DFT results

titanium palladium germanide TiPdGe (P-62m, No. 189), r2SCAN structure; HSE06 + Boltzmann transport with a constant relaxation time (remark: the same calculation in r2SCAN missed its lab check on Hall coefficients for a constant mean free path; the mean Hall coefficient's sign depends on the scattering that is assumed); ordinary weak-field Hall coefficient at 295 K (negative if electron-like) (field along a) 26.4 ×10⁻¹⁰ m³/C; ordinary weak-field Hall coefficient at 295 K (negative if electron-like) (field along c) 20.3 ×10⁻¹⁰ m³/C; ordinary weak-field Hall coefficient at 295 K (negative if electron-like) (averaged over directions) 24.4 ×10⁻¹⁰ m³/C
Ir_1 on clean GaN(10-10); DFT (PBEsol) (remark: the same calculation in r2SCAN+rVV10 missed its lab check on metal adatoms); adsorption energy from the free atom (negative if bound) -4.204 eV
antipolar orthorhombic (Pbca) HfO2 with Ce on 12.5% of the cation sites, with the dopants filling adjacent cation planes in turn, normal to the polar phase's a axis, stress-free, Hf28Ce4O64 cell; r2SCAN meta-GGA (remark: not checked against measurements); energy relative to the polar Pca21 phase -10.4 meV per formula unit
reaction of HF with TiF₃–OTi(OH)₃ (model compound for TiO₂) that cleaves the Ti–O linkage in aqueous solution, 3 further explicit waters, etchant at 1 mol/L, a path on which the metal first binds the new group; B3LYP-D4/C-PCM (remark: this method missed its lab check; rough, as its top isn't a saddle; the metal has fewer neighbors than in many solids, so may react far more easily than its film; the metal may hold too few waters; ωB97M-V's barriers on metals are below measured ones; forms with a further bridge, which can be much lower, were left out); Gibbs energy rise at 25 °C (between the two points that set ωB97M-V's barrier) 43.7 kJ/mol
clean W(110), C atom (in CO; bonded to O, and to 2 W of the surface) of reacted CoCp(CO)2 (split into C6H5CoO (on W) and CO (on W)), coverage 0.88 per nm²; r2SCAN on r2SCAN+rVV10 geometries (remark: other products may be lower); Bader charge of C (ground state) 0.52 e; Bader charge of C (with the core hole, counting its charge) -0.14 e; adsorbate's gain of Bader electrons with the core hole (which overstates the charge transfer) 1.11
aluminium (Al) (Fm-3m, No. 225), defect pair of copper and off-center sulfur, each replacing one aluminum atom,, 108-site supercell, 2.34 Å apart, on lattice sites 2.82 Å apart, sharing no host neighbours, S beside 4 Al; r2SCAN meta-GGA (remark: this method missed its lab check on indium's pairs in Cu and Ag; may include binding to the vacancy beside S; may not be converged with the k-mesh); binding energy (positive if they attract) 0.121 eV
rhombohedral germanium(II) telluride, Oᵢ; r2SCAN+rVV10; Bader charge of the O atom (defect charge 0) -1.24 e; Bader charge of the O atom (defect charge -2) -1.33 e
O-vacancy complex with 2 N in place of 2 neighboring O, near the interface between amorphous Al₂O₃ and the amorphous InGaZn₄O₇ beneath it, 0.1 Å into the amorphous Al2O3 from interface 1; r2SCAN meta-GGA (remark: one site in one model; a lower electronic state wasn't relaxed; the defect moves or rebonds away from this site; includes a wider rearrangement of the stack; the same calculation in HSE06 missed its lab check); transition level above valence band of amorphous InGaZn4O7 (+4/+3) 0.49 eV